DFT results

r2SCAN+rVV10 gives CuF3 (copper fluoride) (C2/m) a hole eff. mass (b direction) of 7.9 m_e and an effective mass of holes in the a direction of 8.4 m_e.
DFT-r2SCAN predicts that the Sr-Pt-In compound Sr3Pt7In2 (R-3m) has a ρλ along the worst axis of 24.5 ×10⁻¹⁶ Ω m².
DFT-r2SCAN predicts that Ti3Si (Pmmn) has a perceptual lightness L* of 79, a CIELAB red-green coordinate a* of -1, a b* (CIELAB color) of 3 and a metric chroma C*ab of 4.
DFT-r2SCAN gives the Ni-Rh compound Ni3Rh13 (Amm2) a mean Bader charge on nickel atoms of 0.24 e and a mean Bader charge on rhodium atoms of -0.06 e.
DFT-r2SCAN predicts that the Ba-Sr compound Ba3Sr13 (Amm2) has a shear modulus μ of 6.0 GPa, a modulus of elasticity in tension of 15.3 GPa, a Poisson's ratio ν of 0.26, a ρ of 2.81 g cm⁻³, a bulk modulus (K) of 10.8 GPa and an AU of 4.3.
r2SCAN+rVV10 predicts that HgGeF5 (P-1) has an average Bader volume of Hg of 23.5 Å^3, an average Bader volume of Ge of 5.5 Å^3 and an average Bader volume of F of 14.2 Å^3.
DFT-r2SCAN predicts that the Ba-Mg-Pt-Sn compound BaMgPt2Sn (I-4m2) has an intensity reflection coefficient at 450 nm of 40 %, an intensity reflection coefficient at 550 nm of 48 %, an intensity reflection coefficient at 633 nm of 57 % and an intensity reflection coefficient at 650 nm of 58 %.
DFT-r2SCAN gives the Hf-Ti-In compound HfTi4In (Cmmm) a 5p orbital population per In atom (occupied states) of 2.7 and an EF-referenced center of mass of the occupied In 5p partial DOS of -2.58 eV.
DFT-r2SCAN gives the Ti-Mo-Ga compound TiMo5Ga2 (P-4m2) a shear modulus μ of 110 GPa, a modulus of elasticity in tension of 283 GPa, a Poisson's ratio ν of 0.29, a ρ of 9.14 g cm⁻³, a bulk modulus (K) of 222 GPa and an AU of 0.22.
r2SCAN+U predicts that Sr6AlMo3O14 (strontium aluminum molybdenum oxide) (C2) has an atomic volume of 13.2 Å³/atom.
r2SCAN+U gives BiMg2MnO6 (bismuth magnesium manganese oxide) (R3) a Vzz at the Bi nucleus of 11.9 ×10²¹ V/m², a (Vxx − Vyy)/Vzz at the Bi site of 0.00, a Bi NQCC (absolute value) of 121 MHz, a highest-frequency Bi NQR line of 20.2 MHz, a Vzz at the Mn nucleus of 0.31 ×10²¹ V/m² and a (Vxx − Vyy)/Vzz at the Mn site of 0.00.
r2SCAN+rVV10 predicts that Ga2TeSeS (Cc) has an energy spacing of the two uppermost valence bands of 0.12 eV.
DFT-r2SCAN gives CaAuSi (calcium gold silicide) (Imm2) an average Bader volume of Ca of 13.0 Å^3, an average Bader volume of Au of 27.2 Å^3 and an average Bader volume of Si of 19.8 Å^3.
DFT-r2SCAN predicts that the Ba-Au-In-Sn compound Ba2Au4In3Sn (P-4m2) has an electronic density of states at the Fermi level N(EF) of 0.55 per eV per atom.
r2SCAN+rVV10 gives C22H24N4O4Zn (P-1) an E_f of -0.17 eV/atom.
DFT-r2SCAN predicts that Na4FeO4 (sodium iron oxide) (P-1) has a me* at 35° from the (100) plane normal of 3.6 m_e and an electron effective mass at 45° from c* of 37 m_e.
r2SCAN+rVV10 predicts that C7H10N2 (P2_1/c) has a hole eff. mass (b direction) of 7.6 m_e and a hole effective mass along the c axis of 12 m_e.
r2SCAN+rVV10 gives Ag2PuI6 (R3) a volume magnetization μ0M of 0.14 T.
DFT-r2SCAN gives Sc7Au3N2 (Cmmm) a shear modulus μ of 63.6 GPa, a modulus of elasticity in tension of 163 GPa, a Poisson's ratio ν of 0.28, a ρ of 7.56 g cm⁻³, a bulk modulus (K) of 123 GPa and an AU of 0.32.
DFT-HSE06 predicts that AlLaTeO6 (P-31c) has a computed smallest valence-to-conduction band separation at the same k-point of 5.81 eV, a computed band gap with SOC of 5.63 eV and a computed minimum direct band gap with spin-orbit coupling of 5.80 eV.
DFT-r2SCAN predicts that the Ta-V-Fe compound Ta3VFe2 (P4/mmm) has a plasma frequency of 3.13 eV, a √⟨v_F²⟩ of 3.11 ×10⁵ m/s, a figure of merit ρ0λ of 17.3 ×10⁻¹⁶ Ω m², a minimum plasma energy ħω_p of 1.95 eV, a max. plasma freq. of 3.57 eV and a ρλ along the most favorable axis of 13.0 ×10⁻¹⁶ Ω m².
DFT-r2SCAN gives the Zr-Pd-Zn compound Zr3Pd2Zn4 (Cccm) a Fermi-level DOS projected onto Zr 4d orbitals (per eV per Zr atom) of 0.88, a Fermi-level DOS projected onto Pd 4d orbitals (per eV per Pd atom) of 0.17 and a Fermi-level DOS projected onto Zn 3d orbitals (per eV per Zn atom) of 0.011.
DFT-r2SCAN predicts that Na3Tb2TmS6 (sodium terbium thulium sulfide) (C2/m) has a 5d orbital population per Tb atom (occupied states) of 1.8, a 5d orbital population per Tm atom (occupied states) of 1.8, a 3p orbital population per S atom (occupied states) of 4.9 and a centroid of the occupied S 3p PDOS (E_VBM = 0) of -1.55 eV.
r2SCAN+rVV10 gives Sr2MgAsP (Cmc21) an effective mass of holes in the a direction of 0.90 m_e, a hole eff. mass (b direction) of 1.1 m_e and a hole effective mass along the c axis of 1.3 m_e.
DFT-r2SCAN predicts that the Sm-Cu-Sn compound SmCuSn (P6_3mc) has a real part of the relative permittivity at 633 nm of 2.0 and an ε2 at 633 nm of 33.
r2SCAN+U predicts that La4Cu3MoO12 (P21/m) has a Vzz at the Mo nucleus of -8.27 ×10²¹ V/m², a (Vxx − Vyy)/Vzz at the Mo site of 0.13, a Mo NQCC (absolute value) of 4.40 MHz and a highest-frequency Mo NQR line of 1.32 MHz.
DFT-HSE06 predicts that NaCu2(SO4)2(OH)·H2O (Cm) has a largest sphere-integrated Cu moment magnitude of 0.78 Bohr magnetons.
DFT-HSE06 predicts that Rb3CoCl5 (rubidium cobalt chloride) (I4/mcm) has a computed E_gap of 4.67 eV.
DFT-r2SCAN gives the Sr-Ag compound SrAg12 (I4/mmm) a computed E_gap of 0.00 eV.
r2SCAN+rVV10 predicts that Sr3La2YTe6 (strontium lanthanum yttrium telluride) (C2/m) has a NN Y–Te separation of 3.12 angstrom, a NN La–Te separation of 3.23 angstrom and a NN Sr–Te separation of 3.24 angstrom.
DFT-r2SCAN gives SrAu4As2 (P42/mnm) an As NQCC (absolute value) of 150 MHz and a highest-frequency As NQR line of 75.0 MHz.
r2SCAN+rVV10 gives CuTe2 (copper telluride) (Pnnm) an optical absorption per unit volume of a small spherical particle in water between 400 and 700 nm of 23 μm²/μm³ and an optical absorption per unit volume of a small spherical particle in water between 700 and 1350 nm of 7.2 μm²/μm³.